Computed values

Li₄Hg₃Bi (I4/mmm) / DFT-r2SCAN / density of states at the Fermi level with spin-orbit coupling: 0.32 per eV per atom
Pt₃AgAu₂ (P3̄m1) / DFT-r2SCAN / density of states at the Fermi level with spin-orbit coupling: 0.46 per eV per atom
HfTa₄Fe₅ (P4/mmm) / DFT-r2SCAN / density of states at the Fermi level with spin-orbit coupling: 0.58 per eV per atom / cohesion energy calculated with SO coupling: 5.99 eV per atom
LaIrIn₅ (P4/mmm) / DFT-r2SCAN / density of states at the Fermi level with spin-orbit coupling: 0.33 per eV per atom
HgBiSb (C2/m) / r²SCAN+rVV10 / density of states at the Fermi level with spin-orbit coupling: 0.29 per eV per atom
Au8Zn5Ga (I-4) / DFT-r2SCAN / density of states at the Fermi level with spin-orbit coupling: 0.29 per eV per atom
Zr2Ir2Al (Immm) / DFT-r2SCAN / density of states at the Fermi level with spin-orbit coupling: 0.69 per eV per atom / cohesion energy calculated with SO coupling: 6.46 eV per atom
TaVRuAl (F4̄3m) / DFT-r2SCAN / density of states at the Fermi level with spin-orbit coupling: 0.05 per eV per atom / cohesion energy calculated with SO coupling: 6.02 eV per atom
V₂MoTe₂Se₄ (P3m1) / r²SCAN+rVV10 / density of states at the Fermi level with spin-orbit coupling: 0.22 per eV per atom
ScTa₄S₈ (P6₃/mmc) / DFT-r2SCAN / density of states at the Fermi level with spin-orbit coupling: 0.33 per eV per atom / cohesion energy calculated with SO coupling: 5.90 eV per atom
TiPtSi (P2₁/m) / DFT-r2SCAN / density of states at the Fermi level with spin-orbit coupling: 0.35 per eV per atom / cohesion energy calculated with SO coupling: 5.86 eV per atom
Zr₃Au₅ (P4/mmm) / DFT-r2SCAN / density of states at the Fermi level with spin-orbit coupling: 0.47 per eV per atom
BiCoS₂ (R3̄m) / DFT-r2SCAN / density of states at the Fermi level with spin-orbit coupling: 0.15 per eV per atom
Cu₂AuGeSe₄ (I4̄2m) / DFT-r2SCAN / density of states at the Fermi level with spin-orbit coupling: 0.62 per eV per atom
CoPtSn₄ (R3̄m) / DFT-r2SCAN / density of states at the Fermi level with spin-orbit coupling: 0.25 per eV per atom
Sr4IrSn8 (Pmm2) / DFT-r2SCAN / density of states at the Fermi level with spin-orbit coupling: 0.46 per eV per atom
Ca₂Au₆GeSi (Pmmn) / DFT-r2SCAN / density of states at the Fermi level with spin-orbit coupling: 0.30 per eV per atom
Au₅Sb₄ (I4/m) / r²SCAN+rVV10 / density of states at the Fermi level with spin-orbit coupling: 0.47 per eV per atom
Ba₆RhAu₂S (R3) / DFT-r2SCAN / density of states at the Fermi level with spin-orbit coupling: 0.71 per eV per atom
Fe₂AuAl (I4/mmm) / DFT-r2SCAN / density of states at the Fermi level with spin-orbit coupling: 0.38 per eV per atom
YZrRuIr (P4mm) / DFT-r2SCAN / density of states at the Fermi level with spin-orbit coupling: 0.27 per eV per atom / cohesion energy calculated with SO coupling: 6.28 eV per atom
WMnNi₆ (P4/mmm) / DFT-r2SCAN / density of states at the Fermi level with spin-orbit coupling: 0.29 per eV per atom / cohesion energy calculated with SO coupling: 4.88 eV per atom
Y2Ir4Ga3Sn (P-4m2) / DFT-r2SCAN / density of states at the Fermi level with spin-orbit coupling: 0.43 per eV per atom
RuPt6Zn (P4/mmm) / DFT-r2SCAN / density of states at the Fermi level with spin-orbit coupling: 0.83 per eV per atom / cohesion energy calculated with SO coupling: 4.97 eV per atom
Gd₄IrCd (F4̄3m) / DFT-r2SCAN / density of states at the Fermi level with spin-orbit coupling: 0.54 per eV per atom
Sc6Mn2Sn (Immm) / DFT-r2SCAN / density of states at the Fermi level with spin-orbit coupling: 0.89 per eV per atom
Ta₂MnCo₃ (R3̄m) / DFT-r2SCAN / density of states at the Fermi level with spin-orbit coupling: 1.09 per eV per atom / cohesion energy calculated with SO coupling: 5.49 eV per atom
BaNiAuP (P4/nmm) / DFT-r2SCAN / density of states at the Fermi level with spin-orbit coupling: 0.61 per eV per atom
Sc4Ru2Sn5 (P2/m) / DFT-r2SCAN / density of states at the Fermi level with spin-orbit coupling: 0.51 per eV per atom
Sn₅BiSb₄ (I4/mmm) / r²SCAN+rVV10 / density of states at the Fermi level with spin-orbit coupling: 0.39 per eV per atom
Hf₄Ru₅Al (P4/mmm) / DFT-r2SCAN / density of states at the Fermi level with spin-orbit coupling: 0.19 per eV per atom / cohesion energy calculated with SO coupling: 6.67 eV per atom
LaPt₃Cu₂ (P6/mmm) / DFT-r2SCAN / density of states at the Fermi level with spin-orbit coupling: 0.45 per eV per atom / cohesion energy calculated with SO coupling: 5.24 eV per atom